r2SCAN+rVV10 with HSE06 band edges predicts that Mo3Al2C(110) on Mg2Sn(110) (remark: this method failed a lab check: a barrier's change between two metals on one substrate) has a φ_Bn of 0.19 eV and a φ_Bp of -0.15 eV.
r2SCAN with HSE06 band edges predicts that a Nb3Pb/4H-SiC(000-1) Schottky contact (remark: this method failed its lab check) has a φ_Bn of 0.90 eV and a φ_Bp of 2.23 eV.
r2SCAN+rVV10 with HSE06 band edges predicts that Pt(100) on Ga4GeO8(20-1) (remark: this method failed a lab check: a barrier's change between two metals on one substrate) has a φ_Bn of -0.10 eV and a φ_Bp of 4.35 eV.
r2SCAN+rVV10 with HSE06 band edges gives Hf3Ge2(100) on t-ZrO2(001) (remark: this method failed a lab check: a barrier's change between two metals on one substrate) a φ_Bn of 1.10 eV and a φ_Bp of 4.59 eV.